{"formula": "β-Nb2C", "xc": "PBEsol+DMFT", "maximum PM-phase persistent d-shell moment [Bohr magnetons]": 0.070, "largest equal-time local magnetic moment of any d shell [Bohr magnetons]": 1.691, "effective mass enhancement": 1.087}
{"formula": "Co2Pt", "sg": "No. 164", "xc": "PBEsol+DMFT", "maximum PM-phase persistent d-shell moment [Bohr magnetons]": 0.998, "largest equal-time local magnetic moment of any d shell [Bohr magnetons]": 1.697, "effective mass enhancement": 2.441}
{"formula": "TaMnAu6", "sg": "No. 12", "xc": "PBEsol+DMFT", "maximum PM-phase persistent d-shell moment [Bohr magnetons]": 3.903, "largest equal-time local magnetic moment of any d shell [Bohr magnetons]": 3.978}
{"formula": "V4WC4N", "sg": "No. 166", "xc": "PBEsol+DMFT", "maximum PM-phase persistent d-shell moment [Bohr magnetons]": 0.225, "largest equal-time local magnetic moment of any d shell [Bohr magnetons]": 1.762, "effective mass enhancement": 1.230}
{"formula": "TaMoCo4Al2", "sg": "P4/mmm", "case": "+1.5% biaxial strain in the (001) plane", "xc": "PBEsol+DMFT", "maximum PM-phase persistent d-shell moment [Bohr magnetons]": 0.573, "largest equal-time local magnetic moment of any d shell [Bohr magnetons]": 1.764, "effective mass enhancement": 1.954}
{"formula": "Mo3Co3Cu", "sg": "No. 160", "case": "at p = 12 GPa", "xc": "PBEsol+DMFT", "maximum PM-phase persistent d-shell moment [Bohr magnetons]": 0.369, "largest equal-time local magnetic moment of any d shell [Bohr magnetons]": 1.744, "effective mass enhancement": 1.490}
{"formula": "MAX-phase Nb2GaC", "case": "-1% strain applied along the [0001] axis", "xc": "PBEsol+DMFT", "maximum PM-phase persistent d-shell moment [Bohr magnetons]": 0.000, "largest equal-time local magnetic moment of any d shell [Bohr magnetons]": 1.694, "effective mass enhancement": 1.079}
{"formula": "La3Ni2O6", "sg": "No. 139", "case": "(001) plane strained biaxially by -1.2%", "xc": "PBEsol+DMFT", "maximum PM-phase persistent d-shell moment [Bohr magnetons]": 0.488, "largest equal-time local magnetic moment of any d shell [Bohr magnetons]": 1.099, "effective mass enhancement": 2.612}
{"formula": "Co2VSi2", "sg": "I4/mmm", "xc": "PBEsol+DMFT", "maximum PM-phase persistent d-shell moment [Bohr magnetons]": 0.744, "largest equal-time local magnetic moment of any d shell [Bohr magnetons]": 2.085, "effective mass enhancement": 1.620}
{"formula": "BaAu3Ni2", "sg": "No. 191", "xc": "PBEsol+DMFT", "maximum PM-phase persistent d-shell moment [Bohr magnetons]": 0.293, "largest equal-time local magnetic moment of any d shell [Bohr magnetons]": 0.969, "effective mass enhancement": 2.033}
{"formula": "Sc3NiGa3Ge2", "sg": "No. 189", "xc": "PBEsol+DMFT", "maximum PM-phase persistent d-shell moment [Bohr magnetons]": 0.088, "largest equal-time local magnetic moment of any d shell [Bohr magnetons]": 1.006, "effective mass enhancement": 1.065}
{"formula": "HfV2CrC4", "sg": "No. 160", "xc": "PBEsol+DMFT", "maximum PM-phase persistent d-shell moment [Bohr magnetons]": 0.707, "largest equal-time local magnetic moment of any d shell [Bohr magnetons]": 2.008, "effective mass enhancement": 1.417}
{"formula": "Gd2CuO4", "sg": "I4/mmm", "case": "-2.4% uniaxial strain along [100], other dimensions held", "xc": "PBEsol+DMFT", "maximum PM-phase persistent d-shell moment [Bohr magnetons]": 0.213, "largest equal-time local magnetic moment of any d shell [Bohr magnetons]": 0.787, "effective mass enhancement": 1.910}
{"formula": "C6H6Cl6FeO9Ru2", "sg": "No. 2", "xc": "PBEsol+DMFT", "maximum PM-phase persistent d-shell moment [Bohr magnetons]": 3.868, "largest equal-time local magnetic moment of any d shell [Bohr magnetons]": 3.886}
{"formula": "Mn4Ni5", "sg": "I4/mmm", "xc": "PBEsol+DMFT", "remark": "not the ground state", "maximum PM-phase persistent d-shell moment [Bohr magnetons]": 0.990, "largest equal-time local magnetic moment of any d shell [Bohr magnetons]": 2.314, "effective mass enhancement": 1.921}
{"formula": "Hf2NbSe2Te4", "sg": "No. 156", "xc": "PBEsol+DMFT", "maximum PM-phase persistent d-shell moment [Bohr magnetons]": 0.273, "largest equal-time local magnetic moment of any d shell [Bohr magnetons]": 1.787, "effective mass enhancement": 1.130}
{"formula": "PtNi3S6", "sg": "No. 146", "xc": "PBEsol+DMFT", "maximum PM-phase persistent d-shell moment [Bohr magnetons]": 0.296, "largest equal-time local magnetic moment of any d shell [Bohr magnetons]": 1.141, "effective mass enhancement": 1.356}
{"formula": "CrPt4", "sg": "No. 2", "case": "(100) biaxial strain, ε∥ = -3.6%, ε⊥ = 0", "xc": "PBEsol+DMFT", "maximum PM-phase persistent d-shell moment [Bohr magnetons]": 1.439, "largest equal-time local magnetic moment of any d shell [Bohr magnetons]": 2.527, "effective mass enhancement": 1.601}
{"formula": "Co2PtCu", "sg": "P4mm", "case": "on the lattice of Co2NiCu", "xc": "PBEsol+DMFT", "maximum PM-phase persistent d-shell moment [Bohr magnetons]": 0.700, "largest equal-time local magnetic moment of any d shell [Bohr magnetons]": 1.572, "effective mass enhancement": 1.862}
{"formula": "Ni2MnGa", "sg": "No. 139", "xc": "PBEsol+DMFT", "maximum PM-phase persistent d-shell moment [Bohr magnetons]": 3.345, "largest equal-time local magnetic moment of any d shell [Bohr magnetons]": 3.534}
{"formula": "VCuSn2", "sg": "P4/mmm", "xc": "PBEsol+DMFT", "remark": "not the ground state", "maximum PM-phase persistent d-shell moment [Bohr magnetons]": 1.363, "largest equal-time local magnetic moment of any d shell [Bohr magnetons]": 2.367, "effective mass enhancement": 2.122}
{"formula": "Ti4N3O", "sg": "No. 65", "case": "constrained to the Ti4C3O lattice", "xc": "PBEsol+DMFT", "maximum PM-phase persistent d-shell moment [Bohr magnetons]": 0.102, "largest equal-time local magnetic moment of any d shell [Bohr magnetons]": 1.450, "effective mass enhancement": 1.230}
{"formula": "TiRuAl2", "sg": "No. 216", "xc": "PBEsol+DMFT", "maximum PM-phase persistent d-shell moment [Bohr magnetons]": 0.038, "largest equal-time local magnetic moment of any d shell [Bohr magnetons]": 1.615}
{"formula": "Cr4Ru", "sg": "No. 87", "xc": "PBEsol+DMFT", "maximum PM-phase persistent d-shell moment [Bohr magnetons]": 0.245, "largest equal-time local magnetic moment of any d shell [Bohr magnetons]": 1.967, "effective mass enhancement": 1.285}
{"formula": "Mn2MoN", "sg": "P-6m2", "xc": "PBEsol+DMFT", "maximum PM-phase persistent d-shell moment [Bohr magnetons]": 0.560, "largest equal-time local magnetic moment of any d shell [Bohr magnetons]": 2.075, "effective mass enhancement": 1.622}
{"formula": "BaNbP2", "sg": "R-3m", "xc": "PBEsol+DMFT", "maximum PM-phase persistent d-shell moment [Bohr magnetons]": 0.223, "largest equal-time local magnetic moment of any d shell [Bohr magnetons]": 1.728, "effective mass enhancement": 1.134}
{"formula": "La2CoNiCu2Si4", "sg": "No. 99", "case": "(110) plane strained biaxially by +1.5%", "xc": "PBEsol+DMFT", "maximum PM-phase persistent d-shell moment [Bohr magnetons]": 0.124, "largest equal-time local magnetic moment of any d shell [Bohr magnetons]": 1.372, "effective mass enhancement": 1.131}
{"formula": "Ta2MoOs", "sg": "No. 225", "case": "(111) plane strained biaxially by +1.5%", "xc": "PBEsol+DMFT", "maximum PM-phase persistent d-shell moment [Bohr magnetons]": 0.050, "largest equal-time local magnetic moment of any d shell [Bohr magnetons]": 1.660, "effective mass enhancement": 1.027}
{"formula": "MoMnFeZn", "sg": "No. 216", "case": "constrained to the MoMnFeAl lattice", "xc": "PBEsol+DMFT", "maximum PM-phase persistent d-shell moment [Bohr magnetons]": 0.958, "largest equal-time local magnetic moment of any d shell [Bohr magnetons]": 2.171, "effective mass enhancement": 1.780}
{"formula": "WMo2Se6", "sg": "P-6m2", "xc": "PBEsol+DMFT", "maximum PM-phase persistent d-shell moment [Bohr magnetons]": 0.019, "largest equal-time local magnetic moment of any d shell [Bohr magnetons]": 1.748}
{"formula": "Ni4InSn2Sb", "sg": "No. 25", "case": "constrained to the Au4InSn2Sb lattice", "xc": "PBEsol+DMFT", "remark": "doubtful: a control may not isolate what it is meant to, or may not be quite as described", "maximum PM-phase persistent d-shell moment [Bohr magnetons]": 0.176, "largest equal-time local magnetic moment of any d shell [Bohr magnetons]": 0.998, "effective mass enhancement": 1.495}
{"formula": "Fe5Pb", "sg": "No. 123", "xc": "PBEsol+DMFT", "maximum PM-phase persistent d-shell moment [Bohr magnetons]": 2.158, "largest equal-time local magnetic moment of any d shell [Bohr magnetons]": 2.547}